Ca2Ni4B4ON (Cmmm) by PBEsol -> Debye temperature ΘD from the average sound velocity 626.6 K
MgSc2O4 (R3m) by PBEsol -> static εr 13.9